DFT results

Formula & Case & Theory & Remark & Result \\
\hline
gaseous LaPhCl2 & name: dichloro(phenyl)lanthanum & ωB97X-D3(BJ) & - & r(La-C) (center to ligand) 2.431 Å; r(La-Cl) (center to ligand) 2.608 Å; θ$_{min}$(C–La–Cl) 114 °; ∠(C–La–Cl)_max 116 °; angle Cl-La-Cl 121 ° \\
Ru(0001) with no preadsorbed species & band of the C-C stretch of CH3 bonded to C (mixed with the rock of CH3 bonded to C; the highest in wavenumber of 4 such; 2 modes per cell) at the reacting site after the step SiH3(NiPr2) → SiH3* + NiPr2*, 1.0 nm² supercell & DFT (PBEsol) & such values missed their lab check in r2SCAN+rVV10; the product may have lower forms & intensity-weighted band centre (harmonic) 1080 1/cm \\